ordered Cs1.5Rb0.5N3Br (P4, No. 75) by DFT (r2SCAN) (remark: without LO-TO splitting) -> highest-frequency Γ mode without LO–TO splitting 2103 cm⁻¹
gamma titanium monoaluminide by hybrid DFT (HSE06) (remark: without LO-TO splitting) -> highest-frequency Γ mode without LO–TO splitting 298 cm⁻¹
CdBaOPo (P63mc, No. 186), +2.25% biaxial strain in the (10-10) plane, other dimensions held by DFT (PBEsol) (remark: without LO-TO splitting) -> highest-frequency Γ mode without LO–TO splitting 470 cm⁻¹
Hf3Zn (Pm-3m) by DFT (r2SCAN) (remark: without LO-TO splitting) -> highest-frequency Γ mode without LO–TO splitting 154 cm⁻¹
Pd3Ca2Sb (R-3m, No. 166) by DFT (PBEsol) (remark: without LO-TO splitting) -> highest-frequency Γ mode without LO–TO splitting 241 cm⁻¹
MgAg2SnS4 (P-42m), -3% biaxial strain in the (001) plane, other dimensions held by DFT (PBEsol) (remark: without LO-TO splitting) -> highest-frequency Γ mode without LO–TO splitting 386 cm⁻¹
ZnScAsO (P4/nmm, No. 129) by DFT (r2SCAN) (remark: without LO-TO splitting) -> highest-frequency Γ mode without LO–TO splitting 523 cm⁻¹
ordered Ga0.5Al0.5P0.75Sb0.25 (C2, No. 5), at 3 GPa by hybrid DFT (HSE06) (remark: without LO-TO splitting) -> highest-frequency Γ mode without LO–TO splitting 460 cm⁻¹